When the reaction SiCl2(g) + Cl* → SiCl3* (insertion in a surface bond) at a surface Si atom on chlorine-covered silicon (001)-2×1 surface with its in-plane lattice parameter changed by +1.5% (A = 2.44 nm² per surface cell) is calculated with transition-state theory on HSE06-D3(BJ)//r2SCAN+rVV10 (remark: not checked against measurements), the log10 of the rate of crossing the barrier in s⁻¹ (from the gas at 1 Torr, per free site, 400 °C) is 1.0, the log10 of the rate of crossing the barrier in s⁻¹ (from the gas at 1 Torr, per free site, 600 °C) is 1.1, the log10 of the rate of crossing the barrier in s⁻¹ (from the gas at 1 Torr, per free site, 800 °C) is 1.3, the log10 of the rate of crossing the barrier in s⁻¹ (from the gas at 1 Torr, per free site, 1000 °C) is 1.3, the log10 of the rate constant of crossing the barrier in s⁻¹ (from the adsorbed state, 400 °C) is 9.3 and the log10 of the rate constant of crossing the barrier in s⁻¹ (from the adsorbed state, 600 °C) is 9.8.